Within DFT-PBE, a (110)-oriented surface of intermetallic Ba2InBi [Amm2] (5.4 Å film) is found to have an electronic density of states near the Fermi level (within about 0.2 eV) of 0.752 states/eV per atom.
FePtNi [Imm2] was studied in EAM (force field), where its V/N equals 11.9 A^3/atom.
A neutral Cd vacancy in spinel CdIn2O4 [Fd-3m] (28-atom cell) was studied in PBE0, where its calculated energy gap between occupied and unoccupied states equals 2.122 eV, its total spin moment ms of the cell equals 2 Bohr magnetons and its maximum site-projected spin moment equals 0.448 Bohr magnetons.
Within PBE+D3(BJ), an In-for-Ni substitution in nickel bromide (NiBr2) [R-3m] (25% In) is found to have a total spin moment ms of the cell of 5.016 Bohr magnetons and a maximum site-projected spin moment of 1.253 Bohr magnetons.
Within DFT-PBE, an O-for-N substitution in BN [I-4m2] (under -2% of biaxial strain in the (001) plane, 1 in 16) is found to have a lattice constant a of 2.511 Å, a lattice parameter c of 3.677 Å, a doped-site bond distance d_avg, averaged over the 4 nearest neighbours of 1.646 Å and an atomic volume change ΔΩ/Ω0 of 0.599 %.
Within SCAN, GeC3 [P-4m2] is found to have a V/N of 8.7 A^3/atom.
Within DFT (r2SCAN), the (11-20) surface of Al2PAs [P3m1] (9.8 Å film) is found to have a calculated Eg^dir of 2.109 eV.
Within vdW-DF-cx, a sheet of In2SeS [Cm] (1 layer) is found to have an electron affinity χ of 4.31 eV.